First-principles data

## bond-breaking step HCOOH* → CHOH* + oxygen adatom on molybdenum (110) with a preadsorbed CH₂CHCH₂ density of 2.7 nm⁻², simulation cell of 1.12 nm² in the surface plane
rev-vdW-DF2 results
O–C distance in the transition state, breaking bond: 1.92 Å
rigid-slab imaginary frequency at the first-order saddle point, given as a positive number: 357 1/cm
total net Bader charge of the adsorbed species in the TS geometry: -1.19 e
ΔZPE‡ (forward): -0.05 eV

## surface reaction cyclo[C(CH₂O)CHCHCHCH](ads) → cyclo[C(CH₂)CHCHCHCH](ads) + O(ads) on Pt(111)
rev-vdW-DF2 results
O–C distance in the transition state, breaking bond: 1.91 Å
rigid-slab imaginary frequency at the first-order saddle point, given as a positive number: 432 1/cm
total net Bader charge of the adsorbed species in the TS geometry: -0.38 e
ΔZPE‡ (forward): -0.07 eV